Simulation summary

Q: What does r2SCAN give for NiAs-type CoS (space group P63/mmc)?
A: The Co 3d PDOS per atom integrated over occupied states is 7.7, the occupied Co 3d band center relative to the Fermi level is -1.99 eV, the S 3p PDOS per atom integrated over occupied states is 4.7 and the occupied S 3p band center relative to the Fermi level is -4.99 eV.

Task: estimate the r2SCAN+rVV10 result for Br6Hg2NaRb (space group No. 148).
Answer: Rb 4p PDOS per atom integrated over occupied states 6.0, mean energy of the filled rubidium 4p states measured from the valence band edge -9.42 eV, Hg 5d PDOS per atom integrated over occupied states 10, mean energy of the filled mercury 5d states measured from the valence band edge -5.36 eV, Br 4p PDOS per atom integrated over occupied states 5.6 and mean energy of the filled bromine 4p states measured from the valence band edge -1.30 eV

Task: estimate the r2SCAN result for NiRh2S4 (space group Fd-3m).
Answer: Ni 3d PDOS per atom integrated over occupied states 8.7, occupied Ni 3d band center relative to the Fermi level -2.02 eV, Rh 4d PDOS per atom integrated over occupied states 7.8, occupied Rh 4d band center relative to the Fermi level -2.98 eV, S 3p PDOS per atom integrated over occupied states 4.4 and occupied S 3p band center relative to the Fermi level -4.34 eV

Q: What does r2SCAN give for Co3Sc2Zr (space group No. 164)?
A: The Sc 3d PDOS per atom integrated over occupied states is 2.0, the occupied Sc 3d band center relative to the Fermi level is -1.83 eV, the Zr 4d PDOS per atom integrated over occupied states is 3.2, the occupied Zr 4d band center relative to the Fermi level is -2.21 eV, the Co 3d PDOS per atom integrated over occupied states is 7.9 and the occupied Co 3d band center relative to the Fermi level is -1.89 eV.

Q: What does r2SCAN give for C3TiV2 (space group No. 12)?
A: The Ti 3d PDOS per atom integrated over occupied states is 2.8, the V 3d PDOS per atom integrated over occupied states is 3.7, the occupied V 3d band center relative to the Fermi level is -3.68 eV, the C 2p PDOS per atom integrated over occupied states is 3.3 and the occupied C 2p band center relative to the Fermi level is -4.22 eV.

Task: estimate the r2SCAN result for Ag3F24Sb4 (space group No. 220).
Answer: F 2p PDOS per atom integrated over occupied states 5.6 and occupied F 2p band center relative to the Fermi level -3.74 eV

Task: estimate the r2SCAN result for Cr2O8SrTl2 (space group No. 166).
Answer: Tl 6s PDOS per atom integrated over occupied states 1.8, mean energy of the filled thallium 6s states measured from the valence band edge -2.21 eV, Tl 6p PDOS per atom integrated over occupied states 0.5, mean energy of the filled thallium 6p states measured from the valence band edge -3.26 eV, Cr 3d PDOS per atom integrated over occupied states 3.9 and mean energy of the filled chromium 3d states measured from the valence band edge -3.88 eV

Task: estimate the r2SCAN result for GaSb3Zr2 (space group No. 115).
Answer: Zr 4d PDOS per atom integrated over occupied states 3.2, occupied Zr 4d band center relative to the Fermi level -1.96 eV, Ga 4s PDOS per atom integrated over occupied states 1.2, occupied Ga 4s band center relative to the Fermi level -6.27 eV, Ga 4p PDOS per atom integrated over occupied states 2.2 and Sb 5s PDOS per atom integrated over occupied states 1.5

Task: estimate the r2SCAN+rVV10 result for Cl6In2SnTl2 (space group No. 12).
Answer: Sn 5s PDOS per atom integrated over occupied states 1.9, mean energy of the filled tin 5s states measured from the valence band edge -4.96 eV, Sn 5p PDOS per atom integrated over occupied states 1.3, Cl 3p PDOS per atom integrated over occupied states 5.4 and mean energy of the filled chlorine 3p states measured from the valence band edge -3.04 eV

Q: What does r2SCAN give for Co3Ga2Gd (space group No. 191)?
A: The Ga 4s PDOS per atom integrated over occupied states is 1.1, the occupied Ga 4s band center relative to the Fermi level is -7.34 eV, the Ga 4p PDOS per atom integrated over occupied states is 2.4 and the occupied Ga 4p band center relative to the Fermi level is -3.64 eV.

Task: estimate the r2SCAN result for O8P2RbTa (space group No. 12).
Answer: Rb 4p PDOS per atom integrated over occupied states 6.0, mean energy of the filled rubidium 4p states measured from the valence band edge -7.73 eV, Ta 5d PDOS per atom integrated over occupied states 2.3, mean energy of the filled tantalum 5d states measured from the valence band edge -4.88 eV, P 3p PDOS per atom integrated over occupied states 1.1 and mean energy of the filled phosphorus 3p states measured from the valence band edge -5.00 eV

Task: estimate the r2SCAN+rVV10 result for BiLa4Se2Sn (space group No. 10).
Answer: Sn 5p PDOS per atom integrated over occupied states 3.0, occupied Sn 5p band center relative to the Fermi level -1.26 eV, Bi 6s PDOS per atom integrated over occupied states 1.5, occupied Bi 6s band center relative to the Fermi level -10.70 eV, Bi 6p PDOS per atom integrated over occupied states 3.6 and occupied Bi 6p band center relative to the Fermi level -2.17 eV

Q: What does r2SCAN give for Mn6SiB2 (space group Immm)?
A: The Mn 3d PDOS per atom integrated over occupied states is 5.8, the occupied Mn 3d band center relative to the Fermi level is -2.74 eV, the Si 3p PDOS per atom integrated over occupied states is 3.2, the occupied Si 3p band center relative to the Fermi level is -4.64 eV, the B 2p PDOS per atom integrated over occupied states is 2.8 and the occupied B 2p band center relative to the Fermi level is -4.72 eV.

Task: estimate the r2SCAN result for CoGe4Mn (space group No. 87).
Answer: Ge 4p PDOS per atom integrated over occupied states 2.7 and occupied Ge 4p band center relative to the Fermi level -4.29 eV

Task: estimate the r2SCAN+rVV10 result for Tl3InF4 (space group Pmn21).
Answer: Tl 6s PDOS per atom integrated over occupied states 1.7, mean energy of the filled thallium 6s states measured from the valence band edge -4.28 eV, Tl 6p PDOS per atom integrated over occupied states 0.7, mean energy of the filled thallium 6p states measured from the valence band edge -4.30 eV, In 5s PDOS per atom integrated over occupied states 1.3 and mean energy of the filled indium 5s states measured from the valence band edge -2.50 eV

Q: What does r2SCAN+U give for CuO6TeZn2 (space group No. 14)?
A: The Te 5p PDOS per atom integrated over occupied states is 1.2, the mean energy of the filled tellurium 5p states measured from the valence band edge is -5.71 eV, the O 2p PDOS per atom integrated over occupied states is 5.2 and the mean energy of the filled oxygen 2p states measured from the valence band edge is -2.89 eV.

Task: estimate the r2SCAN result for Li4Zn2F9 (space group P-3c1).
Answer: Zn 3d PDOS per atom integrated over occupied states 9.8, occupied Zn 3d band center relative to the Fermi level -3.65 eV, F 2p PDOS per atom integrated over occupied states 5.7 and occupied F 2p band center relative to the Fermi level -1.96 eV

Q: What does r2SCAN give for NbRu3Ta2 (space group No. 123)?
A: The Ta 5d PDOS per atom integrated over occupied states is 3.7, the occupied Ta 5d band center relative to the Fermi level is -3.83 eV, the Nb 4d PDOS per atom integrated over occupied states is 4.1, the occupied Nb 4d band center relative to the Fermi level is -2.34 eV, the Ru 4d PDOS per atom integrated over occupied states is 7.3 and the occupied Ru 4d band center relative to the Fermi level is -3.36 eV.

Task: estimate the r2SCAN result for Ni3Pt4Rh (space group No. 139).
Answer: Ni 3d PDOS per atom integrated over occupied states 8.7, occupied Ni 3d band center relative to the Fermi level -2.10 eV, Rh 4d PDOS per atom integrated over occupied states 8.3, occupied Rh 4d band center relative to the Fermi level -2.66 eV, Pt 5d PDOS per atom integrated over occupied states 9.0 and occupied Pt 5d band center relative to the Fermi level -3.75 eV

Q: What does r2SCAN give for AlAuY2 (space group No. 123)?
A: The Y 4d PDOS per atom integrated over occupied states is 2.1, the occupied Y 4d band center relative to the Fermi level is -2.33 eV, the Au 5d PDOS per atom integrated over occupied states is 9.6, the occupied Au 5d band center relative to the Fermi level is -5.08 eV, the Al 3p PDOS per atom integrated over occupied states is 2.3 and the occupied Al 3p band center relative to the Fermi level is -1.97 eV.

Q: What does r2SCAN give for Ga6ScY (space group No. 123)?
A: The Y 4d PDOS per atom integrated over occupied states is 2.5, the occupied Y 4d band center relative to the Fermi level is -2.78 eV, the Sc 3d PDOS per atom integrated over occupied states is 2.1, the occupied Sc 3d band center relative to the Fermi level is -2.20 eV, the Ga 4s PDOS per atom integrated over occupied states is 1.1 and the occupied Ga 4s band center relative to the Fermi level is -6.25 eV.

Task: estimate the r2SCAN result for AtO8S2Tl (space group No. 12).
Answer: Tl 6s PDOS per atom integrated over occupied states 2.0, mean energy of the filled thallium 6s states measured from the valence band edge -1.80 eV, Tl 6p PDOS per atom integrated over occupied states 0.4, mean energy of the filled thallium 6p states measured from the valence band edge -3.76 eV, S 3p PDOS per atom integrated over occupied states 1.2 and mean energy of the filled sulfur 3p states measured from the valence band edge -6.28 eV

Task: estimate the r2SCAN result for LaRh2Si2 (space group No. 129).
Answer: La 5d PDOS per atom integrated over occupied states 2.2, occupied La 5d band center relative to the Fermi level -2.86 eV, La 4f PDOS per atom integrated over occupied states 0.2, occupied La 4f band center relative to the Fermi level -2.05 eV, Rh 4d PDOS per atom integrated over occupied states 8.4 and occupied Rh 4d band center relative to the Fermi level -3.08 eV

Q: What does r2SCAN give for AlMg2Pd2 (space group No. 15)?
A: The Pd 4d PDOS per atom integrated over occupied states is 9.5, the occupied Pd 4d band center relative to the Fermi level is -3.53 eV, the Al 3p PDOS per atom integrated over occupied states is 2.7 and the occupied Al 3p band center relative to the Fermi level is -3.12 eV.